Formula  Space group  Functional  Remark  Largest site-resolved magnetic moment [μ_B]  Magnetic polarization J [T]  FM stabilisation energy against the most favourable competing order [meV per magnetic atom]
Fe3O6RbTl2  P2_1, #4  r2SCAN+rVV10  -  3.49  0.00  -411
RbTe2Ti  C2/c, #15  DFT (r2SCAN)  the magnetic order is undecided  0.90  0.07  0.0